PET-OMAD-S (machine-learned potential) run on BrCl₆Cs₂Cu (#139) finished: single-crystal elastic constant C44 = 3.60 GPa, ν_VRH = 0.306, speed of sound (longitudinal, polycrystalline) = 2.583 km/s, speed of sound (shear waves, polycrystal) = 1.366 km/s, Debye temperature from elastic constants = 147.3 K
SevenNet-0 (machine-learned potential) run on chromium gallium carbide MAX phase finished: single-crystal elastic constant C44 = 42.68 GPa, ν_VRH = 0.372, speed of sound (longitudinal, polycrystalline) = 5.376 km/s, speed of sound (shear waves, polycrystal) = 2.429 km/s, Debye temperature from elastic constants = 364.6 K
PET-OMat-S (machine-learned potential) run on Al₃Cu₂Gd (#191) finished: single-crystal elastic constant C44 = 73.29 GPa, ν_VRH = 0.220, speed of sound (longitudinal, polycrystalline) = 5.457 km/s, speed of sound (shear waves, polycrystal) = 3.269 km/s, Debye temperature from elastic constants = 419.4 K
MACE-MPA-0 (machine-learned potential) run on CaCdMg₂Se₄ (#69) finished: single-crystal elastic constant C44 = 31.01 GPa, maximum phonon frequency at Γ (simulation cell) = 261.0 cm^-1, ν_VRH = 0.266, speed of sound (longitudinal, polycrystalline) = 4.622 km/s, speed of sound (shear waves, polycrystal) = 2.610 km/s, Debye temperature from elastic constants = 302.9 K
MACE-MPA-0 (machine-learned potential) run on Cu₄Ta₃ (#139) finished: single-crystal elastic constant C44 = 76.93 GPa, ν_VRH = 0.367, speed of sound (longitudinal, polycrystalline) = 4.174 km/s, speed of sound (shear waves, polycrystal) = 1.915 km/s, Debye temperature from elastic constants = 262.2 K
MACE-MPA-0 (machine-learned potential) run on Cs₃Na₃P₂ (#156) finished: single-crystal elastic constant C44 = 3.40 GPa, ν_VRH = 0.259, speed of sound (longitudinal, polycrystalline) = 2.696 km/s, speed of sound (shear waves, polycrystal) = 1.537 km/s, Debye temperature from elastic constants = 149.5 K
PET-OMAD-S (machine-learned potential) run on HfPt₂Y (#123) finished: single-crystal elastic constant C44 = 32.74 GPa, ν_VRH = 0.363, speed of sound (longitudinal, polycrystalline) = 3.648 km/s, speed of sound (shear waves, polycrystal) = 1.691 km/s, Debye temperature from elastic constants = 211.1 K
PET-OMat-S (machine-learned potential) run on Co₇W (#139) finished: single-crystal elastic constant C44 = 160.1 GPa, ν_VRH = 0.259, speed of sound (longitudinal, polycrystalline) = 5.531 km/s, speed of sound (shear waves, polycrystal) = 3.156 km/s, Debye temperature from elastic constants = 465.9 K
PET-OMAD-S (machine-learned potential) run on Mg4ZnSeTe4 (I-4m2) finished: single-crystal elastic constant C44 = 16.68 GPa, ν_VRH = 0.351, speed of sound (longitudinal, polycrystalline) = 3.695 km/s, speed of sound (shear waves, polycrystal) = 1.768 km/s, Debye temperature from elastic constants = 189.0 K
PET-OMat-S (machine-learned potential) run on Co₂La₃N₆ (#139) finished: single-crystal elastic constant C44 = 19.39 GPa, ν_VRH = 0.364, speed of sound (longitudinal, polycrystalline) = 5.334 km/s, speed of sound (shear waves, polycrystal) = 2.470 km/s, Debye temperature from elastic constants = 349.1 K
DFT-PBEsol run on HfCr2In (P4/mmm) (remark: not the ground state) finished: single-crystal elastic constant C44 = 82.33 GPa, largest single-site spin moment (m_max) = 2.192 μ_B, ν_VRH = 0.290, speed of sound (longitudinal, polycrystalline) = 4.477 km/s, speed of sound (shear waves, polycrystal) = 2.436 km/s, Debye temperature from elastic constants = 318.9 K
MACE-MPA-0 (machine-learned potential) run on CoIrSi (#129) finished: single-crystal elastic constant C44 = 77.98 GPa, ν_VRH = 0.344, speed of sound (longitudinal, polycrystalline) = 5.231 km/s, speed of sound (shear waves, polycrystal) = 2.552 km/s, Debye temperature from elastic constants = 370.3 K
PET-OMAD-S (machine-learned potential) run on Cd₆Se₅Te (#164) finished: single-crystal elastic constant C44 = 34.33 GPa, ν_VRH = 0.309, speed of sound (longitudinal, polycrystalline) = 3.724 km/s, speed of sound (shear waves, polycrystal) = 1.958 km/s, Debye temperature from elastic constants = 229.0 K
PET-OMAD-S (machine-learned potential) run on B₅Bi₂PSb₂ (#119) finished: single-crystal elastic constant C44 = 75.88 GPa, ν_VRH = 0.226, speed of sound (longitudinal, polycrystalline) = 5.085 km/s, speed of sound (shear waves, polycrystal) = 3.026 km/s, Debye temperature from elastic constants = 386.0 K
SevenNet-0 (machine-learned potential) run on Cu₃NbTi₃ (#160) finished: single-crystal elastic constant C44 = 24.77 GPa, ν_VRH = 0.440, speed of sound (longitudinal, polycrystalline) = 4.539 km/s, speed of sound (shear waves, polycrystal) = 1.486 km/s, Debye temperature from elastic constants = 202.6 K
MACE-MPA-0 (machine-learned potential) run on NiRu₂Ti (#123) finished: single-crystal elastic constant C44 = 126.6 GPa, ν_VRH = 0.334, speed of sound (longitudinal, polycrystalline) = 5.578 km/s, speed of sound (shear waves, polycrystal) = 2.788 km/s, Debye temperature from elastic constants = 392.0 K